Computed values

At the optB88-vdW level, V<sub>2</sub>Pd<sub>3</sub>Pt<sub>3</sub> (space group Fmmm) shows a net spin moment of 0.30 μB/atom.

At the PBEsol level, cubic perovskite caesium manganese chloride (-1.5% biaxial strain in the (001) plane) shows a net spin moment of 0.00 μB/atom.